Calculated properties

According to r2SCAN+rVV10, HfTe3 in P21/m has a total magnetic moment per atom of 0.00 Bohr magnetons per atom.